Within r2SCAN+SOC, the (110) surface of CuBiSF2 (Cmcm) (14.7 Å film) (remark: doubtful: it includes the strain energy of another functional's geometry) is found to have a surface energy per unit area of 0.28 J/m2.